When heavily copper-doped ZnSe (F-43m, 1.4×10²¹ dopant atoms/cm³ on 6.25% of the zinc sites) (periodic array of neutral dopants, at the undoped r2SCAN lattice, no spin-orbit coupling) is calculated with TASK on r2SCAN geometries (remark: not checked against measurements; its carriers are neither clearly free nor bound; the valence band edge is ill-defined), the mean energy of the majority-spin Cu d level in the valence band above the valence band edge is -0.33 eV, the bottom of the majority-spin Cu d level in the valence band (above the valence band edge) is -0.60 eV, the top of the majority-spin Cu d level in the valence band above the valence band edge is -0.04 eV, the majority-spin Cu d-level occupancy in the VB is 100 % and the share on Cu of the majority-spin Cu d level in the valence band is 37 %.